We ran r²SCAN+rVV10 on GaYI (P-3m1) and found that its atomic volume is 29 Å³ per atom. We ran r²SCAN on neutral Vac_Sr in Al₅Pt₃Sr₂ (Ibam) and found that its change in total supercell magnetisation on introducing a vacancy is 0.00 Bohr magnetons. We ran r²SCAN+rVV10 on the (230) surface of HgZn3Te4 (Pmn21) and found that its specific surface energy is 0.3 J m⁻². When Mnᵢ in SiB₃ (Imma) is calculated with the study of a defect (r²SCAN, against HSE06's band edges), the E_form (mid-gap Fermi level, growth conditions favoring the defect) is 1.59 eV and the interstitial formation energy at mid-gap (elemental reference) is 0.64 eV. When In₃₂Sc₁₅SbO₇₂ (P3) is calculated with r²SCAN, the total magnetic moment per atom is 0.0 Bohr magnetons per atom. When interstitial Cl in MgCdSi2As4 (I-4) is calculated with the study of a defect in DD-RSH-CAM (with r²SCAN's lattice and size correction), the depth of the defect donor level below the conduction band edge (DD-RSH-CAM functional) is 0.70 eV, the DD-RSH-CAM acceptor transition level of the defect relative to the valence band maximum is 1.29 eV and the deepest defect level from the nearest band edge (DD-RSH-CAM) is 0.70 eV. When Ti₄ZnN₃ (P6₃/mmc) is calculated with PBEsol, the formation energy per atom is -1.5 eV/atom. When CeRh3B2 (P6/mmm) is calculated with r²SCAN, the formation energy per atom is -0.8 eV/atom.